First-principles data

## atomic O adsorbed on α-quartz SiO2(10-10) with 7.6 vicinal silanols per nm², coverage 0.76 per nm², reacted: O2H (with OH from the surface, on Si)
ωB97M-V//r²SCAN+rVV10 results
remark: the same calculation in r2SCAN+rVV10 missed its lab check; other products may be lower
reaction energy for chemisorption from the gas, with reaction at the surface (negative = exothermic): -1.50 eV

## CF₃COOH adsorbed on the (0001) face of β-Si₃N₄ carrying 6.0 × 10¹⁴ cm⁻² NH₂ and 6.0 × 10¹⁴ cm⁻² NH, coverage 0.67 per nm², reacted: split into C2O2F3 (unbound) and H (on N), 1 O-H bond opened
rev-vdW-DF2//r²SCAN+rVV10 results
remark: not checked against measurements
reaction energy for chemisorption from the gas, with reaction at the surface (negative = exothermic): -1.11 eV

## GeH₄ on clean Ir(111), coverage 0.98 per nm², reacted: split into GeH (on Ir) and 3 × H (on Ir), 3 Ge-H bonds opened
vdW-DF2 results
remark: the same calculation in r2SCAN+rVV10 missed its lab check
reaction energy for chemisorption from the gas, with reaction at the surface (negative = exothermic): -1.95 eV

## hexafluoroacetylacetone (enol) adsorbed on amorphous HfO2 with 6.7 OH per nm², coverage 0.84 per nm², reacted: split into C5HO2F6 (on Hf) and H (on O), 1 O-H bond opened
rev-vdW-DF2//r²SCAN+rVV10 results
remark: not checked against measurements; one small patch, and a learned potential made the glass; other products may be lower
reaction energy for chemisorption from the gas, with reaction at the surface (negative = exothermic): -1.45 eV

## TaCl₅ on clean Mo(110), coverage 0.89 per nm², reacted: split into TaCl3 (on Mo) and 2 × Cl (on Mo), 2 Ta-Cl bonds opened
vdW-DF2 results
remark: the same calculation in r2SCAN+rVV10 missed its lab check; other products may be lower
reaction energy for chemisorption from the gas, with reaction at the surface (negative = exothermic): -3.43 eV

## SiMe3Cl adsorbed on bare C54-TiSi2(001), coverage 0.64 per nm², reacted: split into SiC3H9 (on Si and Ti) and Cl (on Ti), 1 Si-Cl bond opened
rev-vdW-DF2 results
remark: not checked against measurements; the thin slab distorts; the surface is metastable, as it has a lower form; other products may be lower
reaction energy for chemisorption from the gas, with reaction at the surface (negative = exothermic): -1.78 eV

## COS adsorbed on Si(100)-(2×1), with one H on each dimer atom, coverage 0.85 per nm², reacted: its S on 1 Si, its C on 1 Si, inserted into a surface bond, and in the surface 1 Si-Si bond opened
HSE06-D3//r²SCAN+rVV10 results
remark: not checked against measurements; other products may be lower
reaction energy for chemisorption from the gas, with reaction at the surface (negative = exothermic): -0.44 eV

## HNO3 adsorbed on bare Cu(111), coverage 1.14 per nm², reacted: split into NO2 (on Cu) and OH (on Cu), 1 N-O bond opened
vdW-DF2 results
remark: the same calculation in r2SCAN+rVV10 missed its lab check; other products may be lower
reaction energy for chemisorption from the gas, with reaction at the surface (negative = exothermic): -2.45 eV

## SF₆ adsorbed on the clean AlN(10-10) surface, coverage 1.08 per nm², reacted: split into SF3 (on N) and 3 × F (on Al), 3 S-F bonds opened
HSE06-D3//r²SCAN+rVV10 results
remark: not checked against measurements; other products may be lower
reaction energy for chemisorption from the gas, with reaction at the surface (negative = exothermic): -5.40 eV

## In(NMe2)3 adsorbed on hydroxylated bixbyite In2O3(111), with 3.4 bridging OH per nm², coverage 0.56 per nm², reacted: InC6H19N3 (with H from the surface, on In and O)
r²SCAN+rVV10 results
remark: not checked against measurements; counts from the monomer, though the vapour can be largely dimers; other products may be lower
reaction energy for chemisorption from the gas, with reaction at the surface (negative = exothermic): -3.37 eV

## PCl3 adsorbed on hydroxylated monoclinic ZrO2(-111), with 4.5 bridging OH per nm², coverage 0.75 per nm², reacted: split into PCl (on O) and 2 × Cl (on Zr), 2 P-Cl bonds opened
ωB97M-V//r²SCAN+rVV10 results
remark: not checked against measurements; other products may be lower
reaction energy for chemisorption from the gas, with reaction at the surface (negative = exothermic): -2.22 eV

## BCl₃ on the bare (10-10) surface of wurtzite ZnO, coverage 0.75 per nm², reacted: split into BCl2 (on O and Zn) and Cl (on Zn), 1 B-Cl bond opened
ωB97M-V//r²SCAN+rVV10 results
remark: not checked against measurements; other products may be lower
reaction energy for chemisorption from the gas, with reaction at the surface (negative = exothermic): -3.13 eV

## EtSH adsorbed on hydroxylated bixbyite Y2O3(111), with 3.1 bridging OH per nm², coverage 0.52 per nm², reacted: split into C2H5S (on Y) and H (on O), 1 S-H bond opened
ωB97M-V//r²SCAN+rVV10 results
remark: not checked against measurements; other products may be lower
reaction energy for chemisorption from the gas, with reaction at the surface (negative = exothermic): -2.07 eV

## atomic H adsorbed on Ge(100)-(2×1), with one H on each dimer atom, coverage 0.78 per nm², reacted: H2 (with H from the surface, unbound)
RPBE-D3//r²SCAN+rVV10 results
remark: not checked against measurements; other products may be lower
reaction energy for chemisorption from the gas, with reaction at the surface (negative = exothermic): -1.66 eV

## HCOOH on a (2×1)-O overlayer at threefold hollows on W(110), θ_O = 1/2 ML, coverage 0.88 per nm², reacted: split into CH2O (on W) and O (on W), 1 C-O bond opened
rev-vdW-DF2 results
remark: not checked against measurements; other products may be lower
reaction energy for chemisorption from the gas, with reaction at the surface (negative = exothermic): -1.95 eV

## HF adsorbed on bare θ-TaN(0001), ending in Ta, coverage 1.12 per nm², reacted: split into F (on Ta) and H (on Ta), 1 F-H bond opened
vdW-DF2 results
remark: the same calculation in r2SCAN+rVV10 missed its lab check; the surface is metastable, as it has a lower form
reaction energy for chemisorption from the gas, with reaction at the surface (negative = exothermic): -3.34 eV

## HF on hydroxylated SrO-terminated tetragonal SrTiO₃(001) with 3.3 μ2-OH (Sr–OH–Sr) and 3.3 lattice OH per nm², coverage 0.83 per nm², reacted: split into F (on Sr) and H (on O), 1 F-H bond opened
HSE06-D3//r²SCAN+rVV10 results
remark: not checked against measurements; the real surface's reconstruction is left out; the surface is metastable, as it has a lower form
reaction energy for chemisorption from the gas, with reaction at the surface (negative = exothermic): -1.82 eV

## PH3 adsorbed on bare TiN(111), ending in Ti, coverage 1.08 per nm², reacted: split into PH (on Ti) and 2 × H (on Ti), 2 P-H bonds opened
vdW-DF2 results
remark: the same calculation in r2SCAN+rVV10 missed its lab check; other products may be lower
reaction energy for chemisorption from the gas, with reaction at the surface (negative = exothermic): -4.67 eV

## SiH₄* on rutile TiO₂(110) chlorinated with 2.6 on-top and 2.6 bridging Cl per nm², coverage 0.87 per nm², reacted: split into SiH2Cl (with Cl from the surface, on O) and H2 (unbound), 2 Si-H bonds opened and 1 H-H bond formed
rev-vdW-DF2//r²SCAN+rVV10 results
remark: not checked against measurements; depends on the slab's thickness; other products may be lower
reaction energy for chemisorption from the gas, with reaction at the surface (negative = exothermic): -1.56 eV

## hexafluorobutadiene adsorbed on Ru(0001), with a full layer of H in fcc hollows, coverage 0.99 per nm², reacted: C4HF6 (with H from the surface, on Ru), 1 C-F bond opened and 1 C-F bond formed
rev-vdW-DF2 results
remark: not checked against measurements; other products may be lower
reaction energy for chemisorption from the gas, with reaction at the surface (negative = exothermic): -1.44 eV

## BF3 adsorbed on bare NiSi(010), in the setting Pnma, whose b is the shortest axis, coverage 0.89 per nm², reacted: split into BF2 (on Si) and F (on Si), 1 B-F bond opened
vdW-DF2 results
remark: not checked against measurements; the thin slab distorts; the surface is metastable, as it has a lower form; other products may be lower
reaction energy for chemisorption from the gas, with reaction at the surface (negative = exothermic): -0.74 eV

## Sn(NMe2)4 adsorbed on bare Rh(111), coverage 1.01 per nm², reacted: split into SnC6H18N3 (on Rh) and C2H6N (on Rh), 1 Sn-N bond opened
rev-vdW-DF2 results
remark: the same calculation in r2SCAN+rVV10 missed its lab check; other products may be lower
reaction energy for chemisorption from the gas, with reaction at the surface (negative = exothermic): -4.42 eV

## TMCS on bare Ti(0001), coverage 0.84 per nm², reacted: split into SiC3H7 (on Ti), 2 × H (on Ti) and Cl (on Ti), 1 Si-Cl and 2 C-H bonds opened
vdW-DF2 results
remark: the same calculation in r2SCAN+rVV10 missed its lab check; other products may be lower
reaction energy for chemisorption from the gas, with reaction at the surface (negative = exothermic): -4.34 eV

## AlMe2Cl adsorbed on bare CoSi2(111), ending in a Si-Co-Si trilayer, coverage 0.91 per nm², reacted: split into AlCH3Cl (on Co and Si) and CH3 (on Si), 1 Al-C bond opened
r²SCAN+rVV10 results
remark: not checked against measurements; counts from the monomer, though the vapour can be largely dimers; other products may be lower
reaction energy for chemisorption from the gas, with reaction at the surface (negative = exothermic): -2.32 eV